DFT results

compound; symmetry; case; method; result; experiment
orthorhombic LaTaO₄; -; biaxially strained by -1.2% in the (010) plane; HSE06; theoretical minimum vertical band gap 5.120 eV; -
Sb₃GaS₃Se₃; #146; -; PBEsol+D3(BJ); theoretical minimum vertical band gap 1.034 eV; -
KLiPdCl₆; #149; biaxially strained by -2.4% in the (11-20) plane; HSE06; theoretical minimum vertical band gap 2.725 eV; -
Bi₄O₂S₂TeSe; #8; -; optB86b-vdW; theoretical minimum vertical band gap 0.814 eV; -
In₂Al₄P₃Sb₃; #156; -; HSE06; "theoretical minimum vertical band gap 1.055 eV; reciprocal of the direction-averaged inverse hole effective mass 0.250 m0"; -
Y₃TaSe₇; #63; -; r2SCAN; theoretical minimum vertical band gap 0.724 eV; -
ordered Ga₀.₅Al₀.₅As₀.₇₅P₀.₂₅; #160; -; HSE06; theoretical minimum vertical band gap 1.958 eV; -
TePI; #156; -; r2SCAN+D3(BJ); theoretical minimum vertical band gap 0.997 eV; -
SrBi₂O₄; #12; [001] axis strained uniaxially by +2%; vdW-DF-cx; theoretical minimum vertical band gap 2.748 eV; -
Li3YSc2S3Te3; P31m; -0.8% biaxial strain in the (10-10) plane; GLLB-SC; theoretical minimum vertical band gap 2.794 eV; -
spinel MgIn₂Se₄; -; -; r2SCAN0; theoretical minimum vertical band gap 2.897 eV; -
Na₂TlTaSe₄; #121; -; LDA; theoretical minimum vertical band gap 1.532 eV; -
GaAlN2; Pmmn; at 4 GPa; HSE06; theoretical minimum vertical band gap 3.965 eV; -
BaSi6N8O; Imm2; -1.2% biaxial strain in the (001) plane; r2SCAN+rVV10+SOC; theoretical minimum vertical band gap 4.921 eV; -
ordered ZnSn₀.₅Si₀.₅As₂; #121; biaxially strained by +1.6% in the (001) plane; mBJ; theoretical minimum vertical band gap 0.566 eV; -
Ba₃Zr₂PbO₉; #164; biaxially strained by -2.25% in the (0001) plane; HSE06; theoretical minimum vertical band gap 4.993 eV; -
high-temperature Ru₂Ge₃; -; pressurized to 12 GPa; r2SCAN; theoretical minimum vertical band gap 0.402 eV; Ru2Ge3 (high-temperature, P-4c2) at ambient pressure: band gap 0.34 eV (thermal gap)
Ca₄Ga₆O₁₃; #217; constrained to the Ca₄Al₆O₁₃ lattice; mBJ; theoretical minimum vertical band gap 6.053 eV; -
AlB4P4Sb; I-4; -; r2SCAN; theoretical minimum vertical band gap 1.970 eV; -
SrLu₂S₂H₄; #139; [100] axis strained uniaxially by +0.5%; HSE06; "theoretical minimum vertical band gap 2.747 eV; E(ε) − E(0) 0.164 meV/atom; uniaxial tensile stress (negative in compression) 0.716 GPa"; -
periclase (MgO); -; [111] axis strained uniaxially by +0.5%; WC; theoretical minimum vertical band gap 4.564 eV; unstrained MgO (Fm-3m): band gap 7.8 eV (direct)
SrZrN₂; #166; -; PBEsol; theoretical minimum vertical band gap 0.645 eV; -
Ag₂Na₃H₅; #12; -; GW (G0W0 from r2SCAN); theoretical minimum vertical band gap 2.990 eV; -
MgCN₂; #166; -; QSGW; theoretical minimum vertical band gap 7.464 eV; -
CdN6; C2; +2.4% uniaxial strain along [100], other dimensions held; HSE06; theoretical minimum vertical band gap 3.590 eV; -
wurtzite ZnSe; -; -; TASK; theoretical minimum vertical band gap 2.947 eV; band gap 2.8 eV (wurtzite)
HfSe₂I₂; #12; -; HSE06+D3; theoretical minimum vertical band gap 2.179 eV; -
ordered Sc₂S₀.₅Se₁.₅Te; #160; constrained to the In₄SSe₃Te₂ lattice; HSE06+D3(BJ); theoretical minimum vertical band gap 2.039 eV; -
wurtzite-stannite Ag₂ZnSiS₄; -; biaxially strained by -1% in the (001) plane; B1WC; theoretical minimum vertical band gap 2.475 eV; unstrained Ag2ZnSiS4 (Pc): optical gap 3.28 eV
Ce₂N₂Se; #164; biaxially strained by -3% in the (0001) plane; WC; theoretical minimum vertical band gap 1.025 eV; -
Mg3Cd2HgSe6; P3m1; on the lattice of Mg3Cd2HgS6; r2SCAN; theoretical minimum vertical band gap 1.362 eV; -
B3 BeSe; -; strained +1.5% in shear between [001] and [110]; HSE06; theoretical minimum vertical band gap 5.296 eV; unstrained BeSe (zincblende, F-43m): smallest direct gap 5.5 eV (direct gap at zone centre)